First-principles data

We ran DFT (r2SCAN) on Mg4Rh3 [I4/mmm] and found that its absorption cross section per particle volume (C_abs/V) for a small sphere immersed in water, 400 to 700 nm is 24 μm²/μm³ and its absorption cross section per particle volume (C_abs/V) for a small sphere immersed in water, 700 to 1350 nm is 6.6 μm²/μm³. When BiCu2Te2 [P63/mmc, no. 194] is calculated with r2SCAN+rVV10, the absorption cross section per particle volume (C_abs/V) for a small sphere immersed in water, 400 to 700 nm is 13 μm²/μm³ and the absorption cross section per particle volume (C_abs/V) for a small sphere immersed in water, 700 to 1350 nm is 3.1 μm²/μm³.